When the Ca-Y-In compound CaYIn (P6$_3$/mmc) is calculated with r2SCAN, the magnetic moment is 0.00 μB/atom. We ran HSE06 on the strontium bismuth oxide SrBi$_2$O$_6$ (P$\bar{3}$1m) and found that its lattice thermal conductivity along a at 300 K by the Boltzmann equation in HSE06 is 7.65 W/(m K), its lattice thermal conductivity along b at 300 K by the Boltzmann equation in HSE06 is 7.65 W/(m K), its lattice thermal conductivity along c at 300 K by the Boltzmann equation in HSE06 is 3.48 W/(m K), its free path beyond which half of the heat is carried at 300 K by the Boltzmann equation in HSE06 is 44.4 nm, its mean lattice thermal conductivity with one isotope of each element at 300 K by the Boltzmann equation in HSE06 is 6.27 W/(m K) and its share of the heat-carrying phonons' scattering that is by four-phonon collisions at 300 K by the Boltzmann equation in HSE06 is 6.0 %. We ran HSE06, intrinsic part, bands filled at 300 K on the Pd-Zn-Al compound Pd$_4$ZnAl$_3$ (R3) and found that its spin Hall conductivity in HSE06 is 344 ħ/e S/cm and its spin Hall conductivity in HSE06 with the spin along its own flow is 157 ħ/e S/cm. When a (110)-oriented zinc-blende CaS surface is calculated with r2SCAN, the surface energy is 0.59 J/m2. When 1T-IrTe$_2$ is calculated with rev-vdW-DF2, the formation energy is -0.24 eV/atom. We ran r2SCAN on antiperovskite Mg3AsN (Pm-3m) and found that its bulk modulus is 95 GPa. We ran r2SCAN on the (011) surface plane of Mg-Co-Zn compound MgCoZn (Imma) and found that its work function is 3.55 eV. When V$_3$Li$_4$OF$_{11}$ (P1) is calculated with Boltzmann equation in r2SCAN+U (remark: without scattering by spins), the ratio of the best direction's lattice thermal conductivity to the worst's at 300 K by the Boltzmann equation in r2SCAN+U is 1.32, the lattice thermal conductivity in its worst direction at 300 K by the Boltzmann equation in r2SCAN+U is 1.78 W/(m K), the mean lattice thermal conductivity at 300 K by the Boltzmann equation in r2SCAN+U is 2.10 W/(m K) and the mean lattice thermal conductivity in r2SCAN+U at 300 K in grains of 50 nm is 1.7 W/(m K). We ran r2SCAN, from the optical spectrum on the lithium strontium zinc silicide Li$_2$SrZn$_2$Si$_2$ (R$\bar{3}$m) and found that its plasma energy of the free electrons is 2.21 eV. When the rhodium selenide Rh$_2$Se$_3$ (Pbcn) is calculated with r2SCAN, the bulk modulus is 134 GPa. We ran DD-r2SCANH with spin-orbit coupling on Cd$_4$O$_5$H$_2$ (P$\bar{3}$m1) and found that its excess of the least direct gap over the band gap by DD-r2SCANH is 0.00 eV. When Hf5CrSb2 (I4/mcm) is calculated with r2SCAN, the width of the hyperbolic range of photon energy is 0.00 eV, the chroma C* is 2, the lightness L* is 75, the redness a* is 2, the yellowness b* is 0.0 and the least plasma energy over polarisations is 1.57 eV. When 24R-SiC is calculated with HSE06, without spin-orbit coupling, the theoretical band gap in the photodiode is 2.60 eV. We ran r2SCANh on the potassium tungsten oxide K$_2$W$_2$O$_7$ (P2$_1$/c) and found that its formation energy is -2.37 eV/atom. We ran r2SCAN on the HoRu2B2(101) surface (No. 70) and found that its work function is 3.84 eV. When the silver gallium tin selenide AgGaSnSe$_4$ (I$\bar{4}$) is calculated with r2SCAN's bands fitted to HSE06's (with spin-orbit coupling), the band gap of the bands used, in HSE06 with spin-orbit coupling is 1.76 eV.